{"compound": "alpha-Al2O3", "space_group": "R-3c", "system": "Ga on Al's site next to a vacancy of O, charge -1, spin 1/2, about C1 symmetry, nucleus: O with 4 Al at 1.85 to 2.01 Å, 2.95 Å from the atom with the most spin", "method": "PBEsol on HSE06 geometries", "¹⁷O A_iso [MHz]": -34.9, "electron–nuclear dipolar coupling constant T for ¹⁷O (A∥ = A_iso + 2T) [MHz]": -3.37, "oxygen-17 quadrupole coupling constant (QCC) [MHz]": 2.31, "Voronoi spin population of the atom [electrons]": 0.030}